## bond scission of adsorbed SiHF3 that gives SiHF2* and F* on iridium (111)
r2SCAN+rVV10//rev-vdW-DF2 results
remark: not checked against measurements
reaction energy (each species adsorbed separately): 0.54 eV

## bare W(110), reaction HfCl4 → HfCl3* + Cl* at a full inhibitor layer of butanoic acid (bound by nPrCOOH → C4H7O* + O* + ½ H2; 4.0 per nm²), less one molecule per cell,, 1.48 nm² cell
optB88-vdW//r2SCAN+rVV10 results
remark: not checked against measurements; the inhibitors move aside, over an unknown barrier
reaction energy (from the separated reactants to the adsorbed products): -2.26 eV

## a-HfO2 with a surface OH coverage of 6.7 per nm², reaction C6H6N* + H2 → aniline + H* at a full inhibitor layer of aniline (bound by aniline + OH* → C6H6N* + H2O; 4.2 per nm²), cell footprint 1.19 nm²
rev-vdW-DF2//r2SCAN+rVV10 results
remark: r2SCAN+rVV10 missed its lab check on layers' densities and losses; one patch of a glass that a learned potential made
reaction energy (from the separated reactants to the adsorbed products): 0.90 eV
reaction energy (from the separated reactants to the separated products): 1.39 eV
desorption energy of the gaseous product: 0.49 eV

## cyclo[CH2CH2CH2CH2CH2]* → cyclo[CH2CH2CH2CH2CH]* + H* on Ru(10-15)
rev-vdW-DF2 results
remark: not checked against measurements
reaction energy (each species adsorbed separately): -0.57 eV

## elementary step C2H4* → 2CH2* on the Rh(111) surface
r2SCAN+rVV10//rev-vdW-DF2 results
remark: not checked against measurements; the slab's lower magnetic state isn't used
reaction energy (each species adsorbed separately): 0.11 eV

## bond scission of adsorbed CHCCHCHCC that gives CCCHCHCC* and H* on molybdenum (110)
optB88-vdW//rev-vdW-DF2 results
remark: not checked against measurements
reaction energy (each species adsorbed separately): 0.08 eV

## surface dissociation step SiHI2* + * → SiHI* + I* on Co/Si-terminated CoSi(100)
RPBE//rev-vdW-DF2 results
remark: not checked against measurements; a bond is so stretched that an adsorbate may be little more than its pieces
reaction energy (each species adsorbed separately): -0.08 eV

## a-Al2O3 with a surface OH coverage of 7.2 per nm², reaction C2H5O* + H2 → C2H6O + H* at a full inhibitor layer of iodoethane (bound by EtI + H* → C2H5* + HI; 4.5 per nm²), cell footprint 1.11 nm²
r2SCAN+rVV10 results
remark: this method missed its lab check on layers' densities and losses; one patch of a glass that a learned potential made; the slab has a lower form
reaction energy (from the separated reactants to the adsorbed products): 1.49 eV
reaction energy (from the separated reactants to the separated products): 2.14 eV
desorption energy of the gaseous product: 0.65 eV

## the reaction SiHN(C(CH3)(NCH(CH3)2))(CH(CH3)2)* → iPr-amd* + SiH* on Cu(111), iPr-amd: N,N'-diisopropylacetamidinate
rev-vdW-DF2 results
remark: not checked against measurements
reaction energy (each species adsorbed separately): 0.34 eV

## decomposition of adsorbed SiH(CH3)3 to adsorbed SiH(CH3)2 and adsorbed CH3 on the Ni(111) surface
optB88-vdW//rev-vdW-DF2 results
remark: not checked against measurements
reaction energy (each species adsorbed separately): -0.81 eV

## OH-terminated amorphous SiO2 (4.1 OH/nm²), reaction O-H* + O-Mo(NtBu)2(NMe2)* → (O)2Mo(NtBu)2* + HNMe2 (later ligand exchange; following O-H* + Mo(NtBu)2(NMe2)2 → O-Mo(NtBu)2(NMe2)* + HNMe2; the grafted Mo is bonded to one O of the surface), cell cross-section 1.45 nm² parallel to the surface
HSE06-D3(BJ)//r2SCAN+rVV10 results
remark: not checked against measurements; may be largely strain; one patch of a glass that a learned potential made
reaction energy (to the separated products): 0.71 eV
reaction energy (to the adsorbed products, before desorption): 0.07 eV
desorption energy of the gaseous product: 0.64 eV

## bond scission of adsorbed CF2 that gives CF* and F* on cobalt (0001)
rev-vdW-DF2 results
remark: not checked against measurements
reaction energy (each species adsorbed separately): -1.28 eV

## the reaction HCHO* → CH2* + O* on Al/Co-terminated CoAl(110)
optB88-vdW//rev-vdW-DF2 results
remark: not checked against measurements
reaction energy (each species adsorbed separately): -0.65 eV

## amorphous Si3N4 with 4.3 F and 4.3 NH per nm², etch step (*N)3SiF + CHF3(g) → (*N)2SiF2 + *N(CHF2) (CHF3 breaking the Si-N back bond), at the Si that starts bonded to F at 1.58, N at 1.73, N at 1.77 and N at 1.80 Å, whose 1.73 Å bond breaks, 1.16 nm² cell
rev-vdW-DF2//r2SCAN+rVV10 results
remark: not checked against measurements; its edge-sharing tetrahedra may be unusually reactive; one patch of a glass that a learned potential made; one site of one small amorphous model; the surface is metastable, as it has a lower form
reaction energy (from the separated reactants to the product): 0.71 eV

## Ti(CH3)2* + H* → Ti(CH3)* + CH4* on the Si-terminated C49-TiSi2(021) surface (lattice parameters a < c < b)
rev-vdW-DF2 results
remark: this method puts whole depositions too far uphill; a bond is so stretched that an adsorbate may be little more than its pieces
reaction energy (each species adsorbed separately): -0.11 eV

## splitting of chemisorbed MoH2 into adsorbed MoH and a hydrogen adatom on Si-terminated Mo5Si3(110)
rev-vdW-DF2 results
remark: this method puts whole depositions too far uphill
reaction energy (each species adsorbed separately): -0.04 eV